DFT results

* amorphous ternary oxide containing gallium and zinc in a mole ratio of 1 to 1, Ga atom (bonded to 5 O; 3.92 Å from the defect) at interstitial H (charge +1; as a hydroxyl; nearest metals Zn at 2.3 Å, Zn at 2.4 Å, Zn at 2.4 Å, Zn at 2.6 Å and Ga at 3.6 Å): HSE06 on r2SCAN geometries (remark: such values missed their lab check; a learned potential made the glass) ⁷¹Ga quadrupolar coupling constant C_Q -17.8 MHz
* amorphous ternary oxide containing gallium and zinc in a mole ratio of 1 to 2, Ga atom (bonded to 4 O at 1.81 to 1.87 Å), defect-free, melt-quenched sample 3: DFT (r2SCAN) (remark: such values missed their lab check; a learned potential made the glass) ⁷¹Ga quadrupolar coupling constant C_Q -14.7 MHz, asymmetry parameter η of the electric field gradient tensor 0.52